1. perovskite SrHfO₃:Ga,Nb (1 Ga_Hf + 1 Nb_Hf per 8 f.u.), minimum-energy configuration among those sampled, fully optimized, P1̄ symmetry, a ≤ b ≤ c in pseudocubic notation: DFT (PBEsol) (remark: the same calculation in r2SCAN+rVV10 missed its lab check) soft-mode frequency along a 129 cm-1, soft-mode frequency along b 179 cm-1, soft-mode frequency along c 163 cm-1, soft-mode share of the ionic permittivity along a 0.08, soft-mode share of the ionic permittivity along b 0.17, soft-mode share of the ionic permittivity along c 0.14
2. Zr-substituted perovskite SrTiO₃ (1 Zr on Ti sites per 4 formula units), stress-free, space group P1, pseudocubic axes a ≤ b ≤ c: DFT-LDA (remark: the same calculation in r2SCAN+rVV10 missed its lab check; the cell is polar, so this may be a frozen ferroelectric's response; omits the quantum motion that keeps real SrTiO3 non-polar) soft-mode frequency along a 35 cm-1, soft-mode frequency along b 84 cm-1, soft-mode frequency along c 45 cm-1, soft-mode share of the ionic permittivity along a 0.33, soft-mode share of the ionic permittivity along b 0.75, soft-mode share of the ionic permittivity along c 0.15
3. perovskite polymorph of CaTiO₃, (001) film biaxially strained by -2%, Pm structure, pseudo-cubic cell with a ≤ b: r²SCAN+rVV10 (remark: this method missed its lab check; the cell is polar, so this may be a frozen ferroelectric's response; r2SCAN+rVV10 missed a lab check of how strain shifts anatase's soft mode) soft-mode frequency along a 159 cm-1, soft-mode frequency along b 147 cm-1, soft-mode frequency along c 132 cm-1, soft-mode share of the ionic permittivity along a 0.11, soft-mode share of the ionic permittivity along b 0.17, soft-mode share of the ionic permittivity along c 0.47
4. rock-salt MgO supercell with 4 of its 16 Mg atoms replaced by Be, epitaxial (001) film, in-plane biaxial strain of 0%, single quasirandom supercell with P1 symmetry, a ≤ b in pseudocubic notation: DFT (PBEsol) (remark: the same calculation in r2SCAN+rVV10 missed its lab check; r2SCAN+rVV10 missed a lab check of how strain shifts anatase's soft mode) soft-mode frequency along a 383 cm-1, soft-mode frequency along b 383 cm-1, soft-mode frequency along c 424 cm-1, soft-mode share of the ionic permittivity along a 0.08, soft-mode share of the ionic permittivity along b 0.10, soft-mode share of the ionic permittivity along c 0.06
5. rutile TiO2 with 1 Ca for Ti and 1 O vacancy in 16 formula units, lowest arrangement found, stress-free, space group Fmm2, the ideal rutile cell's axes a ≤ b: DFT-LDA (remark: the same calculation in r2SCAN+rVV10 missed its lab check; the rutile cell can't hold a distortion that may lower it; the cell is polar, so this may be a frozen ferroelectric's response; undoped rutile TiO2 comes out much too soft) soft-mode frequency along a 88 cm-1, soft-mode frequency along b 88 cm-1, soft-mode frequency along c 51 cm-1, soft-mode share of the ionic permittivity along a 0.14, soft-mode share of the ionic permittivity along b 0.14, soft-mode share of the ionic permittivity along c 0.67
6. Ba-substituted perovskite SrTiO₃ (3 Ba on Sr sites per 4 formula units), lowest arrangement found, (111) film at 0% biaxial strain, space group Pm, pseudocubic axes a ≤ b ≤ c: DFT-LDA (remark: the same calculation in r2SCAN+rVV10 missed its lab check; for one orientation of the dopants; the cell is polar, so this may be a frozen ferroelectric's response; r2SCAN+rVV10 missed a lab check of how strain shifts anatase's soft mode; omits the quantum motion that keeps real SrTiO3 non-polar) soft-mode frequency along a 101 cm-1, soft-mode frequency along b 96 cm-1, soft-mode frequency along c 96 cm-1, soft-mode share of the ionic permittivity along a 0.22, soft-mode share of the ionic permittivity along b 0.15, soft-mode share of the ionic permittivity along c 0.15
7. coherent periodic TiO₂/GeO₂ multilayer in the anatase structure with (001)-oriented layers, cation planes per layer: 2 and 2 alternating, stress: 0, space group: P21/m, axes: ideal anatase cell, a ≤ b: DFT-LDA (remark: the same calculation in r2SCAN+rVV10 missed its lab check) soft-mode frequency along a 299 cm-1, soft-mode frequency along b 310 cm-1, soft-mode frequency along c 466 cm-1, soft-mode share of the ionic permittivity along a 0.24, soft-mode share of the ionic permittivity along b 0.48, soft-mode share of the ionic permittivity along c 0.97
8. perovskite PbTiO3, (001) film at -1% biaxial strain, space group P4mm, pseudocubic axes a ≤ b: r²SCAN+rVV10 (remark: this method missed its lab check; functionals give different space groups; the cell is polar, so this may be a frozen ferroelectric's response; r2SCAN+rVV10 missed a lab check of how strain shifts anatase's soft mode) soft-mode frequency along a 59 cm-1, soft-mode frequency along b 59 cm-1, soft-mode frequency along c 140 cm-1, soft-mode share of the ionic permittivity along a 0.88, soft-mode share of the ionic permittivity along b 0.88, soft-mode share of the ionic permittivity along c 0.59